We ran rVV10 on ZrMoSe4 (P-6m2) and found that its Voigt–Reuss–Hill shear modulus is 18.25 GPa, its Young's modulus (Voigt–Reuss–Hill average) is 47.89 GPa, its elastic modulus C11 is 120.2 GPa, its elastic modulus C12 is 48.42 GPa, its elastic modulus C13 is 12.46 GPa and its elastic modulus C33 is 48.45 GPa.